Within B2GP-PLYP-D3(BJ)//ωB97X-D3(BJ), the gas-phase electron-impact dissociative ionization e + Ru(CO)3(PF3) → Ru(CO)3⁺ + PF3 + 2e (remark: not checked against measurements) is found to have an Eth (thermochemical, 0 K) of 9.62 eV.